With r²SCAN+D4, we obtain for the (11$\bar{1}$) face of PtC$_8$S$_4$F$_{12}$ (P2$_1$/c) a surface energy per unit area of 0.1 J m⁻².
With r²SCAN, we obtain for the (311) face of CdCr$_2$S$_4$ thiospinel (remark: may be polar) a surface energy per unit area of 0.9 J m⁻².
Calculations on the (301) surface of Ta4Fe4Si7 (I4/mmm) with r²SCAN yield a surface energy per unit area of 2.3 J m⁻².
With r²SCAN+rVV10, we obtain for the (021) surface of Bi2O2S (Pnnm) a surface energy per unit area of 0.7 J m⁻².
Calculations on the (411) face of Ca$_4$Al$_6$O$_{12}$S (I$\bar{4}$3m) with r²SCAN (remark: may be polar) yield a surface energy per unit area of 1.6 J m⁻².
With r²SCAN, we obtain for the (011) surface of TaVMo (Imma) a surface energy per unit area of 3.4 J m⁻².
With r²SCAN, we obtain for the NdFe₂Ge₂(001) surface (I4/mmm) a surface energy per unit area of 1.5 J m⁻².
With r²SCAN, we obtain for the (001) face of ZrMoN$_2$ (P4/mmm) (remark: perhaps lowered by a distortion) a surface energy per unit area of 1.5 J m⁻².
Calculations on the (11-1) surface of Bi4MnFe3O12 (P1) with r²SCAN yield a surface energy per unit area of 0.7 J m⁻².
Calculations on the (0001) face of SrZn(CO$_3$)$_2$ (R$\bar{3}$) with r²SCAN yield a surface energy per unit area of 0.7 J m⁻².
Calculations on the (100) face of SiSe (Pnma) with r²SCAN yield a surface energy per unit area of 0.2 J m⁻².
Calculations on the (001) face of Ru$_3$Si (P4/mmm) with r²SCAN yield a surface energy per unit area of 2.5 J m⁻².
Calculations on the (20$\bar{2}$1) face of ScNi$_5$ (P6/mmm) with r²SCAN yield a surface energy per unit area of 2.2 J m⁻².
With r²SCAN+rVV10, we obtain for the (110) face of Ba$_8$P$_5$H (I$\bar{4}$) a surface energy per unit area of 0.6 J m⁻².
With r²SCAN+rVV10, we obtain for the (010) face of švenekite (CaH$_4$As$_2$O$_8$) (remark: may be polar) a surface energy per unit area of 0.6 J m⁻².
With r²SCAN+rVV10, we obtain for the (12$\bar{1}$) face of TlBi$_2$F$_7$ (P2$_1$/c) a surface energy per unit area of 0.3 J m⁻².
Calculations on the (230) surface of ZnBeGe2N4 (Pc) with r²SCAN (remark: may be polar) yield a surface energy per unit area of 2.1 J m⁻².
With r²SCAN, we obtain for the (10$\bar{1}$1) face of BaThN$_2$ (R$\bar{3}$m) a surface energy per unit area of 0.8 J m⁻².
With r²SCAN, we obtain for the (001) face of HoCd$_4$ (Imma) a surface energy per unit area of 0.8 J m⁻².
Calculations on the (111) face of IrIn$_2$ (Fm$\bar{3}$m) with r²SCAN yield a surface energy per unit area of 0.9 J m⁻².
With r²SCAN, we obtain for the (111) face of NaSr$_2$AlP$_3$ (C2/m) a surface energy per unit area of 0.7 J m⁻².
Calculations on the (211) face of Ba$_5$Y$_8$Mn$_4$O$_{21}$ (I4/m) with r²SCAN yield a surface energy per unit area of 1.2 J m⁻².
With r²SCAN, we obtain for the (001) surface of CaTi3Bi4 (Fmmm) a surface energy per unit area of 0.3 J m⁻².
Calculations on the (101) surface of Na2SrSiS4 (I-42m) with r²SCAN (remark: perhaps lowered by a distortion) yield a surface energy per unit area of 0.5 J m⁻².